Pt₂AsO₆ in P4₂/mnm by r2SCAN => mean Bader atomic volume of platinum 12.7 Å³, mean Bader atomic volume of arsenic 7.3 Å³, mean Bader atomic volume of oxygen 10.6 Å³
Ti₄PdIn in P4/mmm by r2SCAN => mean Bader atomic volume of titanium 14.2 Å³, mean Bader atomic volume of palladium 22.0 Å³, mean Bader atomic volume of indium 24.6 Å³
NbWNi₁₄ in P4/mmm by r2SCAN => mean Bader atomic volume of niobium 11.8 Å³, mean Bader atomic volume of tungsten 13.2 Å³, mean Bader atomic volume of nickel 11.0 Å³
YCu₁₁Al in C2/m by r2SCAN => mean Bader atomic volume of yttrium 14.6 Å³, mean Bader atomic volume of copper 13.6 Å³, mean Bader atomic volume of aluminum 7.0 Å³
BaZn₄Ge₃ in P4/mmm by r2SCAN => mean Bader atomic volume of barium 25.0 Å³, mean Bader atomic volume of zinc 16.4 Å³, mean Bader atomic volume of germanium 23.2 Å³
orthorhombic CsMgH₃ by r2SCAN => mean Bader atomic volume of cesium 36.8 Å³, mean Bader atomic volume of magnesium 6.0 Å³, mean Bader atomic volume of hydrogen 14.6 Å³
RhPSe in Pca2₁ by r2SCAN => mean Bader atomic volume of rhodium 15.4 Å³, mean Bader atomic volume of phosphorus 15.1 Å³, mean Bader atomic volume of selenium 19.2 Å³
La₂Cu₂O₂TeS in P4mm by r2SCAN => mean Bader atomic volume of lanthanum 19.5 Å³, mean Bader atomic volume of copper 13.7 Å³, mean Bader atomic volume of oxygen 13.2 Å³, mean Bader atomic volume of tellurium 33.5 Å³, mean Bader atomic volume of sulfur 23.1 Å³
La₂YCu₂ in P4/mbm by r2SCAN => mean Bader atomic volume of lanthanum 26.2 Å³, mean Bader atomic volume of yttrium 25.6 Å³, mean Bader atomic volume of copper 26.1 Å³
Zr2CrSi2 in C2/m by r2SCAN => mean Bader atomic volume of zirconium 15.4 Å³, mean Bader atomic volume of chromium 13.4 Å³, mean Bader atomic volume of silicon 20.5 Å³
TiNi₆Zn₅ in P2/m by r2SCAN => mean Bader atomic volume of titanium 9.2 Å³, mean Bader atomic volume of nickel 12.6 Å³, mean Bader atomic volume of zinc 11.4 Å³
TiVB4 in Immm by r2SCAN => mean Bader atomic volume of titanium 8.0 Å³, mean Bader atomic volume of vanadium 8.3 Å³, mean Bader atomic volume of boron 8.1 Å³